Calculated properties

formula, symmetry, method, result
CaMn3O5, P21/m, r²SCAN+U shifted to the HSE06 gap, nb(589 nm) 1.24; refractive index at 27° from [001] at a wavelength of 589 nm 1.85; refractive index at 589 nm in a direction 43° from the a axis 2.64
monoclinic RbK2Na3Br6, C2/m, r²SCAN + SOC, spin-splitting energy ΔE (VB) 0.00 meV; valence-band spin-splitting constant 0.00 eV Å; conduction-band spin splitting Δc 0.00 meV; linear spin-splitting coefficient of the conduction band 0.00 eV Å
rock-salt YP, Fm-3m, DFT-r2SCAN, Im ε_inter at ħω = 3 eV 8.9; Im ε_inter at ħω = 5 eV 8.6
LaNiAl6, P4/mmm, DFT-r2SCAN, maximum ρλ over the transport axes 27.2 ×10⁻¹⁶ Ω m²